Calculated properties

Task: estimate the rev-vdW-DF2//r2SCAN+rVV10 result for the reaction Si-H* + Hf(MeCp)2Me2 → Si-Me* + HfH(MeCp)2Me (Hf(MeCp)2Me2 = dimethylbis(methylcyclopentadienyl)hafnium) on H-capped silicon (100)-(2×1) surface, one H on each atom of the dimers (A = 1.18 nm² per cell) (remark: r2SCAN+rVV10 missed its lab check on barriers; crowded by its periodic images).
Answer: activation barrier from the adsorbed state 1.08 eV

Task: estimate the r2SCAN+rVV10 result for the reaction [C2H3O2]* + Ru(acac)3 → acac* + [C2H3O2]Ru(acac)2 (Ru(acac)3 = tris(acetylacetonato)ruthenium) at a full inhibitor layer of acetic acid (bound by AcOH + OH* → C2H3O2* + H2O; 0.7 per nm²) on methylated a-SiO2 slab modeling SiOCH, bearing 2.8 Si-CH3 groups and 1.4 OH groups per nm² (A = 1.45 nm² per cell) (remark: not checked against measurements; a higher saddle may lie on the way; an unconfirmed saddle; crowded by its periodic images; one patch of a glass that a learned potential made; the slab may have a lower form).
Answer: activation barrier from the adsorbed state 2.39 eV